Computed values

alpha-cristobalite SiO2 (101) surface carrying 4.9 × 10¹⁴ single silanols/cm², band of the O-H stretch of OH bonded to Si (one mode per cell) at the reacting site after the step O-HfCl3* + HCOOH → O-HfCl2(O2CH)* + HCl (earlier: HfCl4 binds at O-H and loses Cl as HCl), lateral cell size 1.6 nm²
functional: r²SCAN+rVV10
remark: not checked against measurements; the product may have lower forms
IR intensity per cell with the field normal to the surface: 5.7 km/mol